Formula; Space group; System; Functional; Remark; Result; measured
InSe; -; 2D slab; vdW-DF-C09; -; electron affinity 4.35 eV; -
ordered Hg0.2Mg0.8S; I-4, No. 82; -; DFT (PBEsol); -; mean electron mass 0.26 electron masses; -
GaCdBi2; Fm-3m, No. 225; -; rMS-RPBEl; -; energy of formation 0.12 eV per atom; -
Na2PdO3; C2/m, No. 12; -; DFT (PBEsol); -; bulk modulus 102 GPa; -
Cu2CdZrTe4; Aem2, No. 39; -; PET-MAD-S 1.6 (machine-learned potential); without LO-TO splitting; top optical phonon 225 cm⁻¹; -
Ni3Tl2Se2; R-3m, No. 166; -; PBEsol+DMFT; -; "largest lasting moment of a d shell in the paramagnet 0.139 μB; largest instantaneous moment of a d shell 0.994 μB; mass enhancement of the quasiparticles 1.487"; -
CaCO3; R32, No. 155; -; DFT (PBEsol); -; theoretical smallest direct gap 5.444 eV; -
GaSbSe; Cm; -; LAK; -; theoretical band gap 1.52 eV; -
FrCrSe2; R-3m; -; MS2; -; energy of formation -0.91 eV per atom; -
NiCu6Zn; P4/mmm, No. 123; ε_biax = +0.75% in the (001) plane; r2SCAN meta-GGA; -; "lattice constant a 5.123 Å; lattice constant c 3.529 Å; density 9.058 g/cm³; mean distance to the nearest neighbour 2.518 Å; shortest distance from Ni to its first shell of neighbours 2.508 Å; longest distance from Ni to its first shell of neighbours 2.562 Å"; -
NiCuAl2; P4/mmm, No. 123; (001) plane strained biaxially by +2%, remaining dimensions unchanged; WC; -; theoretical band gap 0.00 eV; -
K2Al3; I4/mmm; -; HISS+SOC; -; theoretical band gap 0.62 eV; -
Fe4Ni; I4/m, No. 87; -; EAM (force field); -; bulk modulus 162 GPa; Fe0.8Ni0.2 (alloy, ε (hcp), P63/mmc): bulk modulus = 171.8 GPa (high-pressure phase, extrapolated to zero pressure, diamond-anvil XRD)
SiF4; C2/c, No. 15; -; HSE06+D3(BJ); doubtful; hole mass (harmonic mean over directions) 7.030 m_e; -
BeAs2; C2/c, No. 15; under 4 GPa pressure; PET-OMAD-S (machine-learned potential); -; volume 17.8 Å³ per atom; -
TiTaMn4; P-3m1, No. 164; -; DFT (PBEsol); -; "density 9.984 g/cm³; mean distance to the nearest neighbour 2.454 Å; lattice constant a 4.715 Å; lattice constant c 7.752 Å; mean distance from the Ta site to its 16 nearest neighbours 2.807 Å"; -
Ta3N5; Cmcm; +1% biaxial strain in the (100) plane; r2SCAN meta-GGA; doubtful; hole mass (harmonic mean over directions) 0.544 m_e; -
Nb2Rh2GaBi; I-42d, No. 122; -; r2SCAN meta-GGA; -; elastic Debye temperature 319.0 K; -
CeCo3B2; P6/mmm, No. 191; -; DFT-LDA; -; theoretical band gap 0.00 eV; band gap = 0 eV (a metal, no gap)
Cr2Mn; C2/m, No. 12; -; SCAN+rVV10; -; theoretical band gap 0.00 eV; -
As4Te3; R-3m, No. 166; ε_biax = +1.6% in the (0001) plane; r2SCAN meta-GGA; -; volume 26.7 Å³ per atom; -
Be2Ge2PSbAs2; Pm, No. 6; P1 atomic arrangement with 50% mixed pairs; MACE-MPA-0 (machine-learned potential); -; bulk modulus 72 GPa; -
LaTeSe2O; P4/nmm, No. 129; ε_biax = +0.75% in the (001) plane; r2SCAN meta-GGA; -; strain normal to the (001) plane -0.470 %; -
In2Al3As3Sb2; Imm2, No. 44; (001) plane strained biaxially by +1.5%, remaining dimensions unchanged; PBE0; -; theoretical band gap 1.56 eV; -